formula & space group & functional & result \\
\hline
DyZn$_{3}$ & No. 62 & r²SCAN & formation energy -0.4 eV per atom \\
Ti3Zn2In & P4/mmm & r²SCAN & interband ε2 (0.5 eV) 26; interband ε2 (0.75 eV) 23; interband ε2 (1 eV) 30; interband ε2 (1.25 eV) 29; interband ε2 (1.5 eV) 25; interband ε2 (2 eV) 19 \\
Sr$_{3}$AsN & No. 11 & r2SCAN+rVV10 & distance to the next valence band 0.04 eV \\
NaInS$_{2}$ & No. 166 & r²SCAN & electron mass (in the ab plane) 0.38 m_e; electron mass (along c) 0.63 m_e \\
KNa$_{2}$SbCl$_{6}$ & No. 146 & r2SCAN+rVV10 & electron mass (in the ab plane) 1.7 m_e; electron mass (along c) 2.8 m_e \\
Mn$_{3}$V(PO$_{4}$)$_{4}$ & No. 6 & r2SCAN+U & volume 12 Å³ per atom \\
BaSrPtAl & R3m & r2SCAN+rVV10 & interband ε2 (0.5 eV) 62; interband ε2 (0.75 eV) 44; interband ε2 (1 eV) 26; interband ε2 (1.25 eV) 19; interband ε2 (1.5 eV) 15; interband ε2 (2 eV) 8.4 \\
Y$_{6}$Ru$_{5}$Cu & No. 65 & r²SCAN & interband ε2 (0.5 eV) 80; interband ε2 (0.75 eV) 36; interband ε2 (1 eV) 31; interband ε2 (1.25 eV) 21; interband ε2 (1.5 eV) 17; interband ε2 (2 eV) 13 \\
Sr5PoSe4 & I4/m & HSE06 & computed least direct gap 3.03 eV; computed band gap with spin-orbit coupling 2.36 eV; computed least direct gap with spin-orbit coupling 2.59 eV \\
C$_{6}$H$_{8}$Ag$_{2}$N$_{4}$O$_{6}$S & No. 2 & r2SCAN+rVV10 & formation energy -0.4 eV per atom \\
Th$_{2}$CuAuAl$_{6}$ & No. 99 & r²SCAN & field gradient Vzz (Cu) 1.25 ×10²¹ V/m²; field gradient's asymmetry (Cu) 0.00; quadrupole coupling size (Cu) 6.63 MHz; highest NQR line (Cu) 3.31 MHz \\
RuCuAl$_{2}$ & No. 67 & r²SCAN & mean Bader basin volume (Ru) 25.7 Å³; mean Bader basin volume (Cu) 14.8 Å³; mean Bader basin volume (Al) 6.1 Å³ \\
As2Te2Se & R-3m & r2SCAN + spin-orbit coupling & valence spin splitting 0.00 meV; valence spin splitting coefficient α 0.00 eV Å; conduction spin splitting 0.00 meV; conduction spin splitting coefficient α 0.00 eV Å \\
Cs$_{2}$Zn$_{2}$PuTe$_{4}$ & No. 12 & r2SCAN+rVV10 & formation energy -1.0 eV per atom \\
CrW$_{3}$O$_{12}$ & No. 1 & HSE06 & computed least direct gap 3.00 eV; computed band gap with spin-orbit coupling 2.98 eV; computed least direct gap with spin-orbit coupling 2.98 eV \\
Sc2TiGa9 & P4/mmm & r²SCAN & elastic constant (C11) 153 GPa; elastic constant (C12) 58.0 GPa; elastic constant (C13) 55.7 GPa; elastic constant (C33) 154 GPa; elastic constant (C44) 29.0 GPa; elastic constant (C66) 26.8 GPa \\